Simulation summary

HfO2 in No. 29, Mg(Hf)–V(O) complex, charge -1, spin 1/2, on the O site with 3 Hf at a mean 2.10 Å, about C1 symmetry, nucleus: Hf with 6 O at 2.01 to 2.23 Å, 3.56 Å from the atom with the most spin by r2SCAN on HSE06 geometries (remark: the electron may be partly the host's own) → atomic spin population (Voronoi partitioning) 0.203 electrons